Simulation summary

bare 4H-SiC(11-20), Cl atom (bonded to Hf, and to Si of the surface; one of 2 alike) of intact adsorbed HfCl4, coverage 0.93 per nm²; r2SCAN on r2SCAN+rVV10 geometries; ground-state partial charge on Cl from Bader analysis -0.71 e; Bader charge of Cl with the core hole (hole charge included) -0.03 e; gain in QTAIM electron population of the adsorbate due to the core hole (exaggerates the charge transfer) 0.22
clean Ta(110) surface, Cl atom (bonded to 3 Ta of the surface) of the adsorbed product of the step SiH2Cl2 → SiH2Cl* + Cl*, surface concentration Γ = 0.81 nm⁻²; r2SCAN on r2SCAN+rVV10 geometries (remark: the product may have lower forms); ground-state partial charge on Cl from Bader analysis -0.72 e; Bader charge of Cl with the core hole (hole charge included) -0.16 e; gain in QTAIM electron population of the adsorbate due to the core hole (exaggerates the charge transfer) 0.48
bare monoclinic HfO2(001), Cl atom (bonded to O of the surface) of reacted Cl2 (split into Cl (on Hf) and Cl (on O)), coverage 0.95 per nm²; r2SCAN on r2SCAN+rVV10 geometries (remark: the surface is metastable, as it has a lower form; other products may be lower; less sure, as electrons probably drifted into a level that the hole pulls down); Bader charge of Cl with the core hole (hole charge included) 0.54 e; gain in QTAIM electron population of the adsorbate due to the core hole (exaggerates the charge transfer) 0.61
clean cubic TaN(100) in a distorted geometry, Cl atom (bonded to Ta of the surface; one of 3 alike) of reacted PCl3 (split into P (on N and Ta) and 3 × Cl (on Ta)), surface concentration Γ = 0.65 nm⁻²; r2SCAN on r2SCAN+rVV10 geometries (remark: the thin slab distorts; the surface is metastable, as it has a lower form; other products may be lower); ground-state partial charge on Cl from Bader analysis -0.61 e; Bader charge of Cl with the core hole (hole charge included) 0.01 e; gain in QTAIM electron population of the adsorbate due to the core hole (exaggerates the charge transfer) 0.48; peak-to-peak variation of the initial-state chlorine 2p3/2 shift among like atoms 0.05 eV
hydroxylated hexagonal La2O3(0001), with 10.0 OH per nm², Cl atom (bonded to 3 La of the surface) of reacted Cl2 (split into 2 × Cl (on La)), coverage 0.83 per nm²; r2SCAN on r2SCAN+rVV10 geometries (remark: one of several forms of this termination; the surface is metastable, as it has a lower form; other products may be lower; a little less sure, as it converged slowly); Bader charge of Cl with the core hole (hole charge included) 0.00 e; gain in QTAIM electron population of the adsorbate due to the core hole (exaggerates the charge transfer) 0.19
hydroxylated α-Al2O3(0001) (5.1 terminal OH/nm², 5.1 bridging OH/nm²), Cl atom (no bond to the surface; accepting 3 H bonds from O) of reacted HCl (split into Cl (with no bond to the surface) and H (on O)), surface concentration Γ = 0.73 nm⁻²; r2SCAN on r2SCAN+rVV10 geometries (remark: other products may be lower); ground-state partial charge on Cl from Bader analysis -0.71 e; Bader charge of Cl with the core hole (hole charge included) 0.07 e; gain in QTAIM electron population of the adsorbate due to the core hole (exaggerates the charge transfer) 0.22
bare GaAs(110), Cl atom (in Cl5Si2; bonded to Si; one of 5 alike) of reacted Si2Cl6 (split into Cl5Si2 (on As) and Cl (on Ga)), coverage 0.74 per nm²; r2SCAN on r2SCAN+rVV10 geometries (remark: other products may be lower); ground-state partial charge on Cl from Bader analysis -0.73 e; Bader charge of Cl with the core hole (hole charge included) 0.01 e; gain in QTAIM electron population of the adsorbate due to the core hole (exaggerates the charge transfer) 0.29; peak-to-peak variation of the initial-state chlorine 2p3/2 shift among like atoms 0.47 eV
clean Co(0001) surface, Cl atom (bonded to 3 Co of the surface; one of 2 alike) of the adsorbed product of the step SiH2Cl* → SiH2* + Cl* (earlier: SiH2Cl2 dissociates at its bond to Cl), surface concentration Γ = 1.19 nm⁻²; r2SCAN on r2SCAN+rVV10 geometries (remark: the product may have lower forms); ground-state partial charge on Cl from Bader analysis -0.55 e; Bader charge of Cl with the core hole (hole charge included) -0.05 e; gain in QTAIM electron population of the adsorbate due to the core hole (exaggerates the charge transfer) 0.59
MoSi2 (molybdenum disilicide) [I4/mmm], Cl interstitial migration, kick-out of Si by Cl, highest saddle point for 3D diffusion, Cl coordinated by 4 Si and 2 Mo, host Si atoms displaced from their lattice sites; r²SCAN; Cl Bader charge -1.15 e; volume of the Cl atom's Bader basin 14.8 Å³
Si(111), with one CH3 on each top Si atom, Cl atom (in ClF, which has no bond to the surface; bonded to F) of reacted ClF3 (split into ClF (with no bond to the surface), CH3F (with CH3 from the slab, with no bond to the surface) and F (on Si)), coverage 0.87 per nm²; r2SCAN on r2SCAN+rVV10 geometries (remark: other products may be lower; less sure, as electrons probably drifted into a level that the hole pulls down; a charge-transfer final state, so the main line may lie higher); Bader charge of Cl with the core hole (hole charge included) 0.51 e; gain in QTAIM electron population of the adsorbate due to the core hole (exaggerates the charge transfer) 0.77
bare C54-TiSi2(001), Cl atom (bonded to Ti of the surface; one of 2 alike) of reacted MoOCl4 (split into Cl2Mo (on Si and Ti), O (on Si and Ti) and 2 × Cl (on Ti)), coverage 0.64 per nm²; r2SCAN on r2SCAN+rVV10 geometries (remark: the thin slab distorts; the surface is metastable, as it has a lower form; other products may be lower); ground-state partial charge on Cl from Bader analysis -0.62 e; Bader charge of Cl with the core hole (hole charge included) -0.01 e; gain in QTAIM electron population of the adsorbate due to the core hole (exaggerates the charge transfer) 0.49
Si0.5Ge0.5(100)-(2×1) slab whose dimer atoms each carry one Cl, surface Cl atom (bonded to Si of the adsorbate; 3.5 Å above the adsorbate-free surface's top heavy atom) beside reacted SiH2I2 (split into ClH2ISi (with Cl from the slab, with no bond to the surface) and I (on Ge)), surface concentration Γ = 0.82 nm⁻²; r2SCAN on r2SCAN+rVV10 geometries (remark: one random arrangement of the alloy; other products may be lower); ground-state partial charge on Cl from Bader analysis -0.75 e; Bader charge of Cl with the core hole (hole charge included) 0.02 e
bare InAs(110), Cl atom (in Cl3Hf; bonded to Hf; Cl-Hf 2.33 Å; one of 2 alike) of the adsorbed product of the step HfCl4 → HfCl3* + Cl*, coverage 0.64 per nm²; r2SCAN on r2SCAN+rVV10 geometries (remark: the product may have lower forms); ground-state partial charge on Cl from Bader analysis -0.62 e; Bader charge of Cl with the core hole (hole charge included) 0.04 e; gain in QTAIM electron population of the adsorbate due to the core hole (exaggerates the charge transfer) 0.30
fluorine-terminated (101) surface of α-cristobalite SiO2 with 4.9 F atoms/nm², Cl atom (bonded to Ta; Cl-Ta 2.23 Å) of intact adsorbed TaCl5, surface concentration Γ = 0.61 nm⁻²; r2SCAN on r2SCAN+rVV10 geometries; ground-state partial charge on Cl from Bader analysis -0.44 e; Bader charge of Cl with the core hole (hole charge included) 0.16 e; gain in QTAIM electron population of the adsorbate due to the core hole (exaggerates the charge transfer) 0.06
hydroxylated wurtzite ZnO(0001) with a bridging OH density of 5.6 × 10¹⁴ cm⁻², Cl atom (bonded to Al) of intact adsorbed AlCl3, surface concentration Γ = 0.92 nm⁻²; r2SCAN on r2SCAN+rVV10 geometries (remark: the slab has an unscreened polarization field; partly dissociated, with a bond stretched by over 18%; at best metastable, as a reacted form is lower; a bond of the surface opens); ground-state partial charge on Cl from Bader analysis -0.82 e; Bader charge of Cl with the core hole (hole charge included) 0.02 e; gain in QTAIM electron population of the adsorbate due to the core hole (exaggerates the charge transfer) 0.17
bare Ir(111), Cl atom (bonded to 3 Ir of the surface) of the adsorbed product of the step TiCl4 → TiCl3* + Cl*, coverage 0.98 per nm²; r2SCAN on r2SCAN+rVV10 geometries (remark: the product may have lower forms); ground-state partial charge on Cl from Bader analysis -0.35 e; Bader charge of Cl with the core hole (hole charge included) 0.02 e; gain in QTAIM electron population of the adsorbate due to the core hole (exaggerates the charge transfer) 0.68
clean GaN(10-10) slab, Cl atom (bonded to Ga of the surface) of reacted SiHCl3 (split into Cl2HSi (on Ga and N) and Cl (on Ga)), surface concentration Γ = 1.01 nm⁻²; r2SCAN on r2SCAN+rVV10 geometries (remark: other products may be lower); ground-state partial charge on Cl from Bader analysis -0.62 e; Bader charge of Cl with the core hole (hole charge included) 0.07 e; gain in QTAIM electron population of the adsorbate due to the core hole (exaggerates the charge transfer) 0.26
pristine anatase TiO2(101), Cl atom (bonded to Ta; 2.4 Å above the adsorbate-free surface's top heavy atom; one of 2 alike) of intact adsorbed TaCl5, surface concentration Γ = 0.86 nm⁻²; r2SCAN on r2SCAN+rVV10 geometries; ground-state partial charge on Cl from Bader analysis -0.50 e; Bader charge of Cl with the core hole (hole charge included) 0.10 e; gain in QTAIM electron population of the adsorbate due to the core hole (exaggerates the charge transfer) 0.17
bare Ru(0001), Cl atom (bonded to Hf, and to Ru of the surface; one of 2 alike) of intact adsorbed HfCp2Cl2, coverage 0.99 per nm²; r2SCAN on r2SCAN+rVV10 geometries (remark: partly dissociated, with a bond stretched by over 18%); ground-state partial charge on Cl from Bader analysis -0.61 e; Bader charge of Cl with the core hole (hole charge included) -0.05 e; gain in QTAIM electron population of the adsorbate due to the core hole (exaggerates the charge transfer) 0.65; peak-to-peak variation of the initial-state chlorine 2p3/2 shift among like atoms 0.12 eV
HfN (hafnium nitride) [Fm-3m], Cl dopant at an N lattice site, cation-plane coherent TB on (111),; r²SCAN; Q_Bader(Cl), site nearest the fault plane -1.07 e; distance between chlorine and its closest atom, for Cl on the site nearest the fault plane 2.476 Å; Bader charge of Cl far from the fault -0.99 e; distance between Cl and its closest neighboring atom, far from the fault 2.522 Å; relaxation volume far from the fault 11.6 Å³